Calculated properties

Within r²SCAN and r²SCAN+rVV10, K3SbTe3 in P213, no. 198 is found to have a highest polar longitudinal frequency of 177 cm-1.

3C-gallium(III) phosphide was studied in DFT (r2SCAN), where its highest polar longitudinal frequency equals 397 cm-1. In the lab, GaP (F-43m) shows a zone-centre LO phonon of 403 cm⁻¹ (approximate, 430 nm particles with bulk-like spectrum, Raman scattering).

Within DFT (r2SCAN), PbFCl-type lanthanum fluoride sulfide is found to have a highest polar longitudinal frequency of 395 cm-1.

Within r²SCAN+U and HSE06, nickel manganese fluoride (Ni2MnF6) in P-31m, no. 162 is found to have a highest polar longitudinal frequency of 517 cm-1.

Within DFT (r2SCAN), barium ruthenium oxide (Ba2RuO5) in I4mm, no. 107 is found to have a highest polar longitudinal frequency of 941 cm-1.

rock-salt cesium hydride in Fm-3m, no. 225 was studied in r²SCAN and r²SCAN+rVV10, where its highest polar longitudinal frequency equals 726 cm-1.

CaGeIrO6 in P-31c, no. 163 was studied in r²SCAN and HSE06, where its highest polar longitudinal frequency equals 722 cm-1.

LiO6SbSr3 in R-3c, no. 167 was studied in DFT (r2SCAN), where its highest polar longitudinal frequency equals 678 cm-1.